compound	symmetry	case	functional	result
double perovskite La₂NiRuO₆	-	Fe at the Ni position, substitution level 1/4	r2SCAN	unit cell dimension a 5.542 Å; lattice constant b 5.621 Å; unit-cell edge length c 9.636 Å; ⟨dNN⟩ (dopant site, 6-fold coordination) 2.018 Å; change in cell volume per atom 0.071 %
MgBe₃C₄N₈	I222, no. 23	-	PBEsol	cell volume per atom 10.4 Å^3/atom